First-principles data

[DFT (r2SCAN)] Ta₅Mn₄P₄ (I4/m, No. 87): states at Fermi level with spin-orbit coupling = 0.50 per eV per atom, cohesive energy with spin-orbit coupling = 5.64 eV/atom